DFT results

Compound & System & Theory & Remark & Result \\
\hline
InGaZnO4 (amorphous, quench rate = 3 K/ps) & O atom (bonded to 2 In and 1 Ga at 1.97 to 2.10 Å), defect-free, quenched sample 3 & r2SCAN with semicore states & such values missed their lab check; a learned potential made the glass & nuclear quadrupole coupling constant C_Q of ¹⁷O 4.43 MHz \\
methyl-functionalized amorphous SiO2 (model of SiOCH) with 2.8 Si-CH3/nm² and 1.4 OH/nm² & reaction O-H* + Si2Cl6 → O-SiCl3* + SiHCl3, 1.45 nm² cell & r2SCAN+rVV10 & one patch of a glass that a learned potential made; the slab may have a lower form & H–Si separation at the saddle point for the bond that forms 2.11 Å; Si–O separation at the saddle point for the bond that forms 1.76 Å; O–H separation at the saddle point for the bond that breaks 1.06 Å; transition-state distance of the cleaved Si-Si bond 2.97 Å; lower bound on the magnitude of the imaginary vibrational frequency at the transition state 435 cm-1 \\